DFT results

[MEAM (force field)] CoPt3 (I4/mmm): lowest zone-center optical phonon frequency (negative if imaginary) = 122.5 cm⁻¹